Crystal	Symmetry	System	Functional	net magnetization [Bohr magnetons per atom]
Co-Pd compound Co$_{2}$Pd	Immm	(001)-plane biaxial strain: +1.5%	DFT-PBEsol	1.27